DFT results

Compound, Space group, Functional, Remark, Mixing energy relative to PdPtNi2Ge2 and PdPtNi2Si2 in the P21/m structure [meV atom⁻¹]
ordered PdPtNi2Si1.5Ge0.5, Pm, N12, doubtful: it includes the strain energy of another functional's geometry, 1.844